DFT results

| Compound | Symmetry | Functional | Theoretical band gap [eV] |
|---|---|---|---|
| NiTe | Cmcm | GGA-PBEsol | 0.00 |